{"formula": "Fe3InO6", "sg": "Pc, No. 7", "xc": "r2SCAN meta-GGA", "density [g/cm³]": 5.89, "energy above competing phases [meV/atom]": 41, "cohesive energy [eV/atom]": 5.03}
{"formula": "CaF2", "sg": "I4/mmm, No. 139", "xc": "r2SCAN meta-GGA", "density [g/cm³]": 3.67, "cohesive energy [eV/atom]": 5.14, "measured": "CaF2 (Fm-3m): cohesive energy = 1548 kJ/mol, or 5.348 eV per atom (enthalpy of atomization); CaF2 (fluorite, Fm-3m): density = 3.2 g/cm³"}
{"formula": "CsCeMnCl7", "sg": "P42/mmc, No. 131", "xc": "r²SCAN+U", "net magnetic moment [μB per atom]": 0.00}
{"formula": "GeRuSiO6", "sg": "P21", "xc": "r2SCAN meta-GGA", "formation energy [eV per atom]": -1.94}
{"formula": "(100) TaRuAs surface", "sg": "Pnma, No. 62", "xc": "r2SCAN meta-GGA", "work function [eV]": 4.34}
{"formula": "YMo2N5", "sg": "Pnma", "xc": "r2SCAN meta-GGA", "volume [Å³ per atom]": 14.1}
{"formula": "CaMnZnP2", "sg": "P2/m, No. 10", "xc": "r2SCAN meta-GGA", "gain of a spin spiral over the lowest collinear order [meV per magnetic atom]": 0.0, "share of a twist's cost that competing couplings take away [%]": 10, "angle from collinear of the spiral's nearest spins that turn [°]": 0.00, "twist of the spin spiral [° per nm]": 0}
{"formula": "Ba5Tc6O18", "sg": "P-6m2", "xc": "r2SCAN meta-GGA", "shear modulus [GPa]": 73, "Young's modulus [GPa]": 188}
{"formula": "HfTi2Ge3F18", "sg": "P-1, No. 2", "xc": "r2SCAN meta-GGA", "volume [Å³ per atom]": 17.7}
{"formula": "Ba2MoSnAs4", "sg": "P42/mcm, No. 132", "xc": "r2SCAN meta-GGA", "net magnetic moment [μB per atom]": 0.00}
{"formula": "CaV2O5", "sg": "Pmmn, No. 59", "xc": "r²SCAN+U", "formation energy [eV per atom]": -2.81}
{"formula": "Mg4SnO5", "sg": "I4/mmm, No. 139", "xc": "r²SCAN+rVV10", "volume [Å³ per atom]": 10.9}
{"formula": "(112) Zr6O2N surface", "sg": "Pnnm, No. 58", "xc": "r2SCAN meta-GGA", "work function [eV]": 3.31}
{"formula": "MnSbO4", "sg": "I41md", "xc": "r²SCAN+U", "volume [Å³ per atom]": 11.0}
{"formula": "(100) KTlBiF6 surface", "sg": "Pc, No. 7", "xc": "r2SCAN meta-GGA", "surface energy [J/m²]": 0.23}
{"formula": "MgVSe2", "sg": "R-3m, No. 166", "xc": "r2SCAN meta-GGA", "largest atomic moment [μB]": 2.53, "magnetisation [T]": 0.00, "lead of parallel spins over the best other order [meV per magnetic atom]": -54}
{"formula": "TiGeNOF9", "sg": "P213, No. 198", "case": "start: r²SCAN", "xc": "derived from DFT (r²SCAN)", "band gap of the r2SCAN run from which G0W0 starts [eV]": 3.36}
{"formula": "MgCoC", "sg": "P42/mmc, No. 131", "xc": "r2SCAN meta-GGA", "net magnetic moment [μB per atom]": 0.00}
{"formula": "BaPd4Sn12", "sg": "Im-3", "xc": "r2SCAN meta-GGA", "formation energy [eV per atom]": -0.35}
{"formula": "LiTi2Fe2Rh4Sn3", "sg": "I4/mmm", "xc": "r2SCAN meta-GGA", "bulk modulus [GPa]": 147}
{"formula": "MnPdF4", "sg": "R-3, No. 148", "xc": "r²SCAN+U", "formation energy [eV per atom]": -2.18}
{"formula": "Na4WO5", "sg": "P-1, No. 2", "xc": "r2SCAN meta-GGA", "calculated band gap [eV]": 3.88}
{"formula": "AlAsS3", "sg": "C2/m", "xc": "r²SCAN+rVV10", "volume [Å³ per atom]": 21.7}
{"formula": "GaCrMoTe4", "sg": "C2/m, No. 12", "xc": "r²SCAN+rVV10", "density [g/cm³]": 6.58, "energy above competing phases [meV/atom]": 123, "cohesive energy [eV/atom]": 3.52, "states at Fermi level [per eV per atom]": 0.07}